Simulation summary

PBEsol predicts that Hg_{Ga} (5-fold site) in Ba2Zn4Ga3Ge [C222, No. 21] (1 out of 9) has a N(E) within ~0.4 eV of EF of 0.450 states/eV per atom.

GAM gives the (100) surface of CaCoMnGe2 [I-4m2] (3.9 Å film) (remark: doubtful: it includes the strain energy of another functional's geometry) a specific surface energy of 0.9 J/m2.

PBEsol predicts that neutral Pd_{Ag} in PtPdAgB [R3m, No. 160] (28-atom supercell, elemental reference states) has an energy of formation of 0.2 eV.

r2SCAN predicts that MnPt2Ag [P4/mmm] has a N(E) within ~0.4 eV of EF of 0.471 states/eV per atom and a largest local magnetic moment (spin contribution) of 4.085 μB.

r2SCAN predicts that HfTaSeTe3 [Pm, No. 6] has a N(E) within ~0.4 eV of EF of 0.433 states/eV per atom.

HSE06 predicts that KTlCdSiS4 [I222] has a harmonic mean of the directional hole effective masses of 1.418 m_e.

r²SCAN+D3(BJ)-ATM predicts that a (10-10)-oriented surface of MgSc2SnO6 [P-3m1, No. 164] (film thickness 8.7 Å) has a valence band maximum below the vacuum level of 5.5 eV.

PET-OMat-S (machine-learned potential) predicts that a (100)-oriented surface of RuRh4Pt4 [I4/mmm, No. 139] (film thickness 4.1 Å) has a specific surface energy of 2.2 J/m2.

r2SCAN predicts that a neutral Ge vacancy (site 7 of 10) in SnGe5 [P3m1] (48-atom cell, Sn-rich) has an energy of formation of 2.7 eV.

HSE06 gives a (100)-oriented surface of Ba2Y2Bi2S [I4/mmm, No. 139] (film thickness 10.3 Å) a vacuum work function of 2.6 eV.

LDA predicts that a neutral S vacancy (site 2 of 3) in Ge8S3Se4Te [Pm] (32-atom cell, from the pure elements) (remark: doubtful: it includes the strain energy of another functional's geometry) has an energy of formation of 2.5 eV.

TM predicts that Pd substituting for Pt (site 1 of 2) in Ti6Pt7Al16 [Fm-3m] (1 in 7) has a substitution energy E_sub of 0.6 eV.